According to r2SCAN meta-GGA, cubic Zr$_6$Fe$_7$Al$_{16}$ (space group Fm$\bar{3}$m, #225) has a net magnetic moment μ of 0.11 Bohr magnetons per atom.
At the r2SCAN + SOC level, monoclinic Rb$_2$KNa$_3$Br$_6$ (space group C2/m, #12) shows a valence-band spin-splitting energy of 0.00 meV, a spin-splitting parameter α of the valence band of 0.00 eV Å, a conduction-band spin splitting Δ$_c$ of 0.00 meV and a spin-splitting coefficient α$_{CB}$ of 0.00 eV Å.
According to r2SCAN+rVV10, monoclinic Ba$_2$BiPaS$_6$ (space group C2/m, #12) has a Ba 5p PDOS per atom integrated over occupied states of 6.0, a Ba 5p-band center vs. VBM (occupied states) of -12.16 eV, a Bi 6s PDOS per atom integrated over occupied states of 1.9, a Bi 6s-band center vs. VBM (occupied states) of -9.67 eV, a Bi 6p PDOS per atom integrated over occupied states of 2.1 and a Pa 6d PDOS per atom integrated over occupied states of 2.9.
According to HSE06 hybrid DFT, monoclinic Ag$_7$Au$_4$Sb (space group C2/m, #12) has a calculated band gap with SOC of 0.00 eV.
According to r2SCAN+U, AgCuPdF6 (space group P42nm) has a D(E$_F$) of 0.21 per eV per atom.
According to r2SCAN + SOC, monoclinic C$_6$H$_{15}$ClN$_2$O (space group P2$_1$, #4) has a valence-band spin-splitting energy of 0.00 meV and a conduction-band spin splitting Δ$_c$ of 0.00 meV.
At the r2SCAN+rVV10 level, tetragonal Ba$_2$Ag$_3$SnSb$_4$ (space group P$\bar{4}$m2, #115) shows a C$_{abs}$/V of a small sphere in water (400–700 nm) of 15 μm²/μm³ and a C$_{abs}$/V of a small sphere in water (700–1350 nm) of 7.0 μm²/μm³.
According to r2SCAN meta-GGA, tetragonal Zr$_5$IrZn$_4$ (space group P4/mmm, #123) has a D(E$_F$) of 0.41 per eV per atom.